DFT results

Q: What does HSE06 give for Ir2USi2(100) in P4/nmm, No. 129 (4.1 Å thick film) (remark: not the ground state; doubtful)?
A: The work function Φ is 3.7 eV.

Q: What does GAM give for the (010) surface of Mn2ZrWO8 in Cmmm (10.5 Å film) (remark: not the ground state)?
A: The work function Φ is 6.1 eV.

Q: What does r2SCAN+SOC give for BiMoTi4(110) in C2/m, No. 12 (12.9 Å thick film)?
A: The work function Φ is 3.9 eV.

Q: What does HSE06 give for the (110) surface of NiB in I41/amd (6.2 Å film)?
A: The work function Φ is 5.5 eV.

Q: What does r2SCAN+rVV10 give for the (110) surface of MgNi2Ga in P4/mmm (4.1 Å film)?
A: The work function Φ is 4.3 eV.

Task: estimate the WC result for AuO(110) in I41/a, No. 88 (4.8 Å thick film).
Answer: work function Φ 6.3 eV

Q: What does r²SCAN give for MoNb3CN2(100) in Immm, No. 71 (10.9 Å thick film)?
A: The work function Φ is 3.3 eV.

Task: estimate the r2SCAN+rVV10 result for the (100) surface of TiCoGe2 in P4/nmm (5.5 Å film).
Answer: work function Φ 4.5 eV